DFT results

- double perovskite CrFeLa2O6 (R-3, no. 148), uniaxially strained by +3% along [1-100]: r²SCAN total magnetic moment per atom 0.20 μ_B/atom
- monoclinic CuO5Se2 (C2/c, no. 15): PBE0 (remark: not the ground state) total magnetic moment per atom 0.12 μ_B/atom